amorphous HfO2 (6.7 OH·nm⁻²) following chemisorption of Ru(chd)(CO)3 as Ru(chd)(CO)2* + CO, reaction Ru(chd)(CO)2* + H2 → Ru(chd)(CO)2(H2) (which leaves the surface), lateral cell area: 1.19 nm² by r²SCAN+rVV10 (remark: one patch of a glass that a learned potential made) → Bader charge of the reacting O atom at the transition state -1.34 e, Bader charge of the reacting Ru atom at the transition state 0.76 e
bare W(110), reaction [C4H9S]* + HfCl4 → Cl* + [C4H9S]HfCl3* at a full inhibitor layer of butanethiol (bound by BuSH → C4H9S* + ½ H2; 6.1 per nm²), less one molecule per cell,, 1.48 nm² cell by rev-vdW-DF2//r²SCAN+rVV10 (remark: not checked against measurements; the reference layer relaxed to a lower form) → energy of the adsorbed products relative to the separated reactants -0.90 eV, overall energy change of reaction from isolated reactants to isolated products 1.56 eV
hydroxyl-covered wurtzite ZnO(0001) (bridging OH coverage 5.6 nm⁻²), reaction O-H* + HfCp(NMe2)3 → O-Hf(C5H5)(NMe2)2* + HNMe2 (HfCp(NMe2)3 = (cyclopentadienyl)tris(dimethylamido)hafnium), 10 Pa gas pressure, 1.08 nm² cell by transition-state theory on rev-vdW-DF2//r²SCAN+rVV10 (remark: this method missed its lab check on sticking probabilities; a lower path may exist; a lower, reacted state exists; includes a rearrangement of the surface; other bonds change too; the adsorbed molecule has a nearly broken bond; the polar slab has an unscreened field) → Arrhenius parameter Ea for the rate constant from the adsorbed state at 250 °C 0.03 eV, log10 of the first-order rate constant for reaction of the adsorbed species, in s⁻¹, at 250 °C 12.2
amorphous SiO2 with 4.1×10¹⁴ OH/cm², dicobalt hexacarbonyl tert-butylacetylene adsorbed on a full inhibitor layer of (dimethylamino)trimethylsilane (bound by SiMe3(NMe2) + H* → SiC3H9* + C2H7N; 2.8 per nm²), less one molecule per cell,, lateral cell area: 1.45 nm² by ωB97M-V//r²SCAN+rVV10 (remark: not checked against measurements; its electronic state is in doubt; one patch of a glass that a learned potential made; the slab has a lower form) → adsorption energy of the intact molecule, negative when bound -0.94 eV
4H-SiC(0001) slab with every top-layer silicon atom terminated by one OH group, reaction O-H* + Ru(dmbd)(CO)3 → O-Ru(CO)3(dmbd·H)* (Ru(dmbd)(CO)3 = tricarbonyl(2,3-dimethylbutadiene)ruthenium), lateral cell area: 0.98 nm² by ωB97M-V//r²SCAN+rVV10 (remark: r2SCAN+rVV10 missed its lab check on barriers; on the hexagonally stacked one of this polytype's two terraces) → ΔE‡ (from the adsorbed state) 2.12 eV, TS energy relative to separated reactants 1.46 eV
bare TiN(100), reaction Mo(cht)(CO)3 → Mo(cht)(CO)2* + CO* (Mo(cht)(CO)3 = tricarbonyl(cycloheptatriene)molybdenum) at a full inhibitor layer of aniline (bound by aniline → C6H6N* + ½ H2; 4.5 per nm²), 1.78 nm² cell, gas at 10 Pa by transition-state theory on r²SCAN+rVV10 (remark: not checked against measurements; from a constrained structure, not a true saddle; the inhibitors move aside, over an unknown barrier; with estimated vibrations) → log10(ν / s⁻¹) of the reaction out of the adsorbed state at 250 °C 10.8, log10 of the first-order rate constant for reaction of the adsorbed species, in s⁻¹, at 250 °C -34.6
(0001)-oriented Ru with a (2×2) superstructure of hcp-bound O (one O per four surface Ru atoms), reaction Ru(EtCp)2 → C14H17Ru* + H* (by C-H scission, on the surface's metal atoms; Ru(EtCp)2 = bis(ethylcyclopentadienyl)ruthenium) at a full inhibitor layer of aniline (bound by aniline → C6H6N* + ½ H2; 4.0 per nm²), 10 Pa gas pressure, 1.76 nm² cell by transition-state theory on rev-vdW-DF2//r²SCAN+rVV10 (remark: not checked against measurements; assumes that the H is carried off; with estimated vibrations) → log10 of net reaction events per site per second at 150 °C, disregarding competing reactions -17.7, log10 of net reaction events per site per second at 250 °C, disregarding competing reactions -14.4, log10 of net reaction events per site per second at 350 °C, disregarding competing reactions -12.1
clean Cu(111), reaction [C4H10O3Si]H* + RuO4 → [C4H10O3Si]ORuO2(OH)* at a full inhibitor layer of butyltrihydroxysilane (bound by Si(nBu)(OH)3 → SiC4H11O3* + ½ H2; 5.4 per nm²), lateral cell area: 1.48 nm² by r²SCAN+rVV10 (remark: not checked against measurements; the reference layer relaxed to a lower form) → TS energy relative to separated reactants 0.75 eV, ΔE‡ (from the adsorbed state) 1.33 eV, energy of the adsorbed products relative to the separated reactants -1.03 eV